Computed values

formula  case  theory  remark  log10 of the equilibrium constant at 25 °C
reaction of [Zr(C₂H₅NO₂)(OH)₂(H₂O)₄]²⁺ with C₂H₅NO₂ in water to give [Zr(C₂H₄NO₂)(C₂H₅NO₂)(OH)(H₂O)₃]²⁺ and 2 H₂O  ligand, in any protonation state: glycinate  r²SCAN-D4/SMD//B3LYP-D4 with no outer waters  not checked against measurements, and ωB97M-V/SMD's mean absolute error on binding constants is 9.3 log units  3.6